Simulation summary

Calculations on In2Pt4YLa (P-6m2, No. 187) with r²SCAN yield a principal EFG component V_zz at the In site of 16.1 ×10²¹ V/m², a quadrupole asymmetry parameter for indium of 0.00, a size of the In NMR quadrupolar coupling C_Q of 301 MHz and a position of the highest-frequency peak in the indium NQR spectrum of 50.1 MHz.
Calculations on HgVBr2 (P2/c) with r2SCAN+U+rVV10 yield a principal EFG component V_zz at the V site of -0.126 ×10²¹ V/m², a quadrupole asymmetry parameter for vanadium of 0.81, a size of the V NMR quadrupolar coupling C_Q of 0.158 MHz, a position of the highest-frequency peak in the vanadium NQR spectrum of 0.031 MHz, a principal EFG component V_zz at the Br site of -0.85 ×10²¹ V/m² and a quadrupole asymmetry parameter for bromine of 0.96.
Calculations on Hg3Cs2I8 (Cm, No. 8) with r2SCAN+rVV10 yield a principal EFG component V_zz at the Cs site of 5.15 ×10²¹ V/m², a quadrupole asymmetry parameter for cesium of 0.18, a size of the Cs NMR quadrupolar coupling C_Q of 0.427 MHz and a position of the highest-frequency peak in the cesium NQR spectrum of 0.091 MHz.
With r2SCAN+rVV10, we obtain for Ag2GaSnSe4 (I-4) a principal EFG component V_zz at the Ga site of 0.52 ×10²¹ V/m², a quadrupole asymmetry parameter for gallium of 0.00, a size of the Ga NMR quadrupolar coupling C_Q of 2.16 MHz, a position of the highest-frequency peak in the gallium NQR spectrum of 1.08 MHz, a principal EFG component V_zz at the Sn site of -1.80 ×10²¹ V/m² and a quadrupole asymmetry parameter for tin of 0.00.
Calculations on Rh6NiMo5 (Immm, No. 71) with r²SCAN yield a principal EFG component V_zz at the Ni site of 2.27 ×10²¹ V/m², a quadrupole asymmetry parameter for nickel of 0.85, a size of the Ni NMR quadrupolar coupling C_Q of 8.88 MHz and a position of the highest-frequency peak in the nickel NQR spectrum of 4.95 MHz.
Calculations on NpNiRbS3 (P2_1/m, No. 11) with r2SCAN+rVV10 yield a principal EFG component V_zz at the Rb site of -2.88 ×10²¹ V/m², a quadrupole asymmetry parameter for rubidium of 0.48, a size of the Rb NMR quadrupolar coupling C_Q of 9.30 MHz, a position of the highest-frequency peak in the rubidium NQR spectrum of 4.83 MHz, a principal EFG component V_zz at the Ni site of -5.06 ×10²¹ V/m² and a quadrupole asymmetry parameter for nickel of 0.48.
Calculations on Rb5OBr (C2/c) with r2SCAN+rVV10 yield a principal EFG component V_zz at the O site of 1.54 ×10²¹ V/m², a quadrupole asymmetry parameter for oxygen of 0.47, a size of the O NMR quadrupolar coupling C_Q of 0.951 MHz, a position of the highest-frequency peak in the oxygen NQR spectrum of 0.274 MHz, a principal EFG component V_zz at the Br site of 2.28 ×10²¹ V/m² and a quadrupole asymmetry parameter for bromine of 0.54.
With r²SCAN, we obtain for ScCo2NiC (P4/mmm) a principal EFG component V_zz at the Sc site of -0.48 ×10²¹ V/m², a quadrupole asymmetry parameter for scandium of 0.00, a size of the Sc NMR quadrupolar coupling C_Q of 2.57 MHz, a position of the highest-frequency peak in the scandium NQR spectrum of 0.551 MHz, a principal EFG component V_zz at the Co site of 4.38 ×10²¹ V/m² and a quadrupole asymmetry parameter for cobalt of 0.36.
With r2SCAN+rVV10, we obtain for CsSbSe2 (P21/c) a principal EFG component V_zz at the Cs site of 4.35 ×10²¹ V/m², a quadrupole asymmetry parameter for cesium of 0.12, a size of the Cs NMR quadrupolar coupling C_Q of 0.361 MHz, a position of the highest-frequency peak in the cesium NQR spectrum of 0.077 MHz, a principal EFG component V_zz at the Sb site of -22.8 ×10²¹ V/m² and a quadrupole asymmetry parameter for antimony of 0.73.
With r²SCAN, we obtain for Zn5RhSc6 (Cmmm, No. 65) a principal EFG component V_zz at the Rh site of -1.06 ×10²¹ V/m² and a quadrupole asymmetry parameter for rhodium of 0.78.
With r2SCAN+U, we obtain for orthorhombic WMnPb2O6 (Pnma, No. 62) a principal EFG component V_zz at the W site of -17.7 ×10²¹ V/m² and a quadrupole asymmetry parameter for tungsten of 0.97.
Calculations on Y3Ni2Ru (P4/mmm) with r²SCAN yield a principal EFG component V_zz at the Ni site of -0.60 ×10²¹ V/m², a quadrupole asymmetry parameter for nickel of 0.00, a size of the Ni NMR quadrupolar coupling C_Q of 2.36 MHz, a position of the highest-frequency peak in the nickel NQR spectrum of 1.18 MHz, a principal EFG component V_zz at the Ru site of 3.70 ×10²¹ V/m² and a quadrupole asymmetry parameter for ruthenium of 0.00.